Calculated properties

When an O atom (bonded to 1 Ga and 3 Zn; 3.43 Å from the defect) at interstitial H (charge -1; as a hydroxyl; nearest metals Zn at 2.2 Å, Zn at 2.4 Å, Zn at 2.4 Å, Zn at 2.4 Å and Zn at 2.8 Å) in amorphous Ga-Zn-O with Ga:Zn = 1:5 is calculated with HSE06 on r2SCAN geometries (remark: such values missed their lab check; a learned potential made the glass; it may ionize in a larger cell; metals trap two of the electrons, and in HSE06 such forms are almost never as stable as charge +1; includes a lasting rearrangement of the glass), the quadrupole coupling C_Q of ¹⁷O is -2.81 MHz.
We ran r2SCAN+rVV10 on rev-vdW-DF2 geometries on an ordered monolayer of the thiol C12H26S (R-SH → RS* + H*, R = dodecyl, H* on a surface anion) on bare MgO(100) (3.25 molecules per nm², 2 per cell) (remark: not checked against measurements; protons moved, so the layer isn't quite the equation's product) and found that its reaction energy per molecule (from the uncoated surface and the gas, negative if favourable) is -1.59 eV.
We ran HISS on a substitutional Sb impurity at the Si site (Sb_Si) in sinoite (disilicon dinitride oxide) (spin state with total moment 0 μB for defect charge +1 and 1 μB for defect charge 0) (remark: such values missed their lab check) and found that its relaxation energy (charge +1, from the geometry of charge 0) is 1.97 eV, its Huang Rhys factor (charge +1, from the geometry of charge 0) is 63, its effective phonon energy (charge +1, along the +1/0 configuration coordinate) is 28 meV, its relaxation energy (charge 0, from the geometry of charge +1) is 1.92 eV, its Huang Rhys factor (charge 0, from the geometry of charge +1) is 51 and its effective phonon energy (charge 0, along the +1/0 configuration coordinate) is 34 meV.
When a Si vacancy near the interface of SiO2 on relaxed Si0.5Ge0.5(001) (4.9 Å into the Si0.5Ge0.5 from interface 2, at a site bonded to 2 Ge + 2 Si) is calculated with HISS (remark: one site in one model; a nearby site is lower; a lower state of another sort isn't counted; not converged with the cell's size; the same calculation in HSE06 missed its lab check), the effective correlation energy U (charge 0) is 0.76 eV.
We ran PBEsol ΔSCF on r2SCAN+rVV10 geometries on a Ni atom (in C3NiO3; bonded to 3 C, and to 3 Ir of the surface) of the adsorbed product of the step Ni(CO)4 → Ni(CO)3* + CO* on bare Ir(111) (coverage 0.98 per nm²) (remark: its lab check passed, but had no case like this; its calibration, in a metal, may not carry over; the product may have lower forms; less sure for a transition metal in a compound) and found that its core-level Ni 2p3/2 binding energy (from the Fermi level, calibrated to one measured line) is 852.98 eV.
When Sn-substituted AlP (F-43m, 3.12% Sn occupancy on the Al site, 7.6×10²⁰ cm⁻³) (neutral dopants in a periodic supercell, undoped r2SCAN lattice parameters, without SOC) is calculated with HSE06 on r2SCAN geometries (remark: this method missed its lab check), the theoretical change in the band gap on doping (between the host-like band edges) is -0.038 eV.
When a gain peak (mostly the rock of CH3 bonded to N; the highest in wavenumber of 3 such) in the infrared difference spectrum (after less before, reacting groups only, field normal to the surface, 20 cm-1 line width) of the step Hf(NMe2)4 → Hf(NMe2)3* + NMe2* on clean Al(111) surface (computational cell 1.1 nm² in area) is calculated with r2SCAN+rVV10 (remark: not checked against measurements; the product may have lower forms), the infrared intensity gained (per cell, as that of one line of the same height) is 10 km/mol.
When gas-phase ligand exchange between Ta(CH3)2Br3 and Al(CH3)3 to form Ta(CH3)3Br2 and Al(CH3)2Br is calculated with PBE0-D3(BJ)//ωB97X-D3(BJ) (remark: not checked against measurements), the reaction enthalpy at 298 K is -19.2 kJ/mol.
When a surface O atom (bonded to H and 2 Al, and to Hf of the adsorbate; donating 2 H bonds to O; level with the adsorbate-free surface's top heavy atom; one of 2 alike) beside the adsorbed product of the step O-H* + Hf(NEtMe)4 → O-Hf(NEtMe)3* + HNEtMe on hydroxylated α-Al2O3(0001), with 15.3 bridging OH per nm² (coverage 0.73 per nm²) is calculated with r2SCAN ΔSCF on r2SCAN+rVV10 geometries (remark: its lab check passed, but had no case like this; the product may have lower forms), the core-level O 1s binding energy (from the vacuum level of the adsorbate-free surface, calibrated to one measured line) is 535.71 eV, the core-level O 1s binding-energy shift (relative to the substrate's own line) is 1.47 eV, the initial-state part of the O 1s shift (relative to the substrate's own line) is 1.06 eV and the final-state (screening) part of the O 1s shift (relative to the substrate's own line) is 0.41 eV.
We ran r2SCAN ΔSCF on r2SCAN+rVV10 geometries on an N atom (bonded to 2 C and Si, and to Cu of the surface; one of 2 alike) of intact adsorbed SiMe2(NMe2)2 on clean Cu(100) surface (surface coverage 0.99 nm⁻²) (remark: not checked against measurements; the hole is probably overscreened in this small cell) and found that its core-level N 1s binding-energy shift (relative to N bonded to 2 C and Si in gaseous SiMe2(NMe2)2, after adding the adsorbate-free surface's work function) is 0.60 eV and its final-state (screening) part of the N 1s shift (relative to N bonded to 2 C and Si in gaseous SiMe2(NMe2)2, after adding the adsorbate-free surface's work function) is -2.21 eV.
When a substitutional As impurity at the S site (As_S) in ordered GeSe0.25S0.75 [P-1] (ordered compound, not a random alloy, Wyckoff site 2i, 3 × Ge at d_avg = 2.44 Å) is calculated with r2SCAN+rVV10 with HSE06 band edges (remark: a charge may not be stable; a further charge may be stable; this method missed its lab check), the highest stable charge is 1 e and the lowest stable charge is -1 e.
We ran LAK on r2SCAN geometries on InN (space group P6_3mc) doped with 8.9×10²⁰ cm⁻³ of Si replacing 2.78% of the In atoms (neutral dopants in a periodic supercell, undoped r2SCAN lattice parameters, without SOC) (remark: not checked against measurements) and found that its number of free electrons per dopant is 1.
We ran rev-vdW-DF2 on the transition state for diffusion of F into the Co/Si-terminated CoSi2(110) surface (1.2 F atoms/nm², between its most stable site on the surface and that up to 2.15 Å deep) and found that its height of F above the clean surface's top atoms is -1.29 Å, its distance from F to the nearest Si is 1.77 Å, its distance from F to the nearest Co is 1.91 Å and its Bader charge of F is -0.92 e.
We ran PBEsol on rescaled r2SCAN geometries on a freestanding 1.5-nm-thick (100)-oriented thin film of triniobium aluminide [Pm-3n] (11 atomic layers thick, Al/Nb-terminated on both sides, at 300 K, current parallel to the better-conducting in-plane <100> axis) (remark: not checked against measurements; functionals differ widely on its moments) and found that its ballistic conductance per width is 7.73 G₀/nm, its ballistic conductance per cross-sectional area is 0.404 ×10¹⁵ S/m², its ratio to the bulk's ballistic conductance per area is 0.417 and its ratio to the bulk's conductivity (at the same constant relaxation time) is 0.226.
When an O atom (bonded to 3 Ga; 2.51 Å from the defect) at an O vacancy (charge 0; the missing O was bonded to 3 Ga; nearest metals Ga at 1.4 Å, Ga at 1.7 Å, Ga at 2.8 Å, Ga at 3.1 Å and Ga at 3.3 Å) in amorphous In-Ga-O with In:Ga = 1:5 is calculated with r²SCAN (remark: such values missed their lab check; a learned potential made the glass; includes a lasting rearrangement of the glass), the quadrupole coupling C_Q of ¹⁷O is 6.62 MHz and the field-gradient asymmetry η is 0.55.
We ran r2SCAN+rVV10 on anatase TiO2:Gd,H (1 Gd replacing Ti, 1 interstitial H, 16-formula-unit cell) (lowest-energy config. found, stress = 0, SG Pm, ideal anatase axes a ≤ b) (remark: this method missed its lab check; functionals disagree on whether it's polar) and found that its soft-mode frequency along a is 247 cm-1, its soft-mode frequency along b is 250 cm-1, its soft-mode frequency along c is 279 cm-1, its soft-mode share of the ionic permittivity along a is 0.54, its soft-mode share of the ionic permittivity along b is 0.32 and its soft-mode share of the ionic permittivity along c is 0.15.
We ran rev-vdW-DF2 on the transition state for diffusion of F into the Al-terminated γ-TiAl(110) surface (indices of the four-atom cell, the most weakly bound atom of an adsorbed layer of 10.2 F atoms/nm² (7 per cell), with the others left on the surface, between its most stable site up to 2.15 Å deep and that 2.15 to 5 Å deep) (remark: a whole plane shifted sideways, so it may depend on the slab's size) and found that its vibrational frequency of F in the fixed host (lower of two modes across the path) is 202 cm⁻¹ and its vibrational frequency of F in the fixed host (higher of two modes across the path) is 480 cm⁻¹.
When MoCo2B4 [Immm] is calculated with r2SCAN + SOC (remark: not checked against measurements), the ballistic conductance per area (across the (111) plane) is 0.570 ×10¹⁵ S/m² and the ballistic conductance per area (mean over all planes) is 0.511 ×10¹⁵ S/m².
We ran r2SCAN ΔSCF on r2SCAN+rVV10 geometries on an F atom (bonded to C, and to Hf of the surface) of intact adsorbed CHF3 on fluorinated m-HfO2(-111) at a coverage of 18.3 F atoms nm⁻² (surface coverage 0.76 nm⁻²) (remark: not checked against measurements; the surface is metastable, as it has a lower form) and found that its core-level F 1s binding-energy shift (relative to F bonded to C in gaseous CHF3) is -0.38 eV, its initial-state part of the F 1s shift (relative to F bonded to C in gaseous CHF3) is 1.35 eV and its final-state (screening) part of the F 1s shift (relative to F bonded to C in gaseous CHF3) is -1.73 eV.
We ran HSE06 on O on As's site next to Si on As's site in zinc-blende GaAs [F-43m] (charge -1, spin 1/2, about C1 symmetry, nucleus: As with 4 Ga at 2.44 to 2.47 Å, 2.47 Å from the atom with the most spin) (remark: this charge is never the stable one; the sign means little, as η is near 1) and found that its quadrupole coupling eQVzz/h of ⁷⁵As is -15.7 MHz and its field-gradient asymmetry η is 0.93.
When a shorted capacitor of tetragonal (P4mm) KNbO3 (001) between Ru-ended RuAl(001) electrodes (16 cation planes thick, ending in NbO2 below and KO above, CsCl-type RuAl strained to fit the film, abrupt single-domain model, polarized toward the top interface) is calculated with LDA on r2SCAN+rVV10 geometries (remark: the same calculation in HSE06 missed its lab check; the electrode is strained by up to 5.8%; sensitive to the k-mesh; carriers spilled into the film in r2SCAN+rVV10, so barriers and fields reflect a pinned band edge, not the interface), the electron barrier (interface that the polarization points away from) is 0.30 eV, the electron barrier (interface that the polarization points toward) is -0.31 eV, the hole barrier (interface that the polarization points away from) is 1.21 eV and the hole barrier (interface that the polarization points toward) is 1.83 eV.
We ran r²SCAN on a Zn atom (bonded to 4 O; 3.36 Å from the defect) at an O vacancy holding one H (charge +1; as H on metal; the missing O was bonded to 1 In and 3 Zn; nearest metals Zn at 1.9 Å, Zn at 1.9 Å, In at 2.4 Å, Zn at 2.8 Å and In at 3.0 Å) in amorphous In-Zn-O with In:Zn = 1:2 (remark: not checked against measurements; a learned potential made the glass; includes a lasting rearrangement of the glass; without the cell's charged background, about 0.2 eV higher per unit of positive charge; with the core hole its sign may differ) and found that its initial-state Zn 1s binding-energy shift (relative to its element's mean in the defect-free film) is -0.17 eV and its initial-state Zn 1s binding-energy shift (relative to the same atom without the defect) is -0.24 eV.
We ran PBEsol + transition-state theory with r2SCAN vibrations on the Pd adatom on MnP-structured PdSi(100) with Si termination (ideal bulk termination) (remark: the same calculation in r2SCAN missed its lab check on pure metals' adatoms; its lowest form is Pd on Si's site plus Si adatom; a lower path may exist; a lower form of the defect may exist; may not be converged with the cell's size; another, rearranged cut of this plane is lower; this ideal face wouldn't be stable in equilibrium) and found that its log10 of the defect's own diffusion coefficient in cm²/s at 300 °C (across [010]) is -6.9, its log10 of the surface mass-transport diffusivity δD in cm³/s at 100 °C (across [010], stoichiometric crystal) is -26.1, its log10 of the surface mass-transport diffusivity δD in cm³/s at 300 °C (across [010], stoichiometric crystal) is -20.6 and its log10 of the surface mass-transport diffusivity δD in cm³/s at 400 °C (across [010], stoichiometric crystal) is -19.1.
When a substitutional Fe impurity at the Hf site (Fe_Hf) in ordered Hf0.5Zr0.5O2 [Pc] (polar orthorhombic phase, Hf and Zr in alternate (001) planes, charge +1, spin 5/2, about C1 symmetry, nucleus: O with 2 Hf at 2.02 to 2.21 Å and 1 Zr at 2.16 Å, 4.0 Å from the atom with the most spin) is calculated with HSE06 (remark: a lower, rearranged state exists), the principal ¹⁷O hyperfine value (smallest in size) is -0.19 MHz, the principal ¹⁷O hyperfine value (middle in size) is -0.28 MHz, the principal ¹⁷O hyperfine value (largest in size) is -8.13 MHz and the core-polarization part of the isotropic ¹⁷O hyperfine coupling is 2.12 MHz.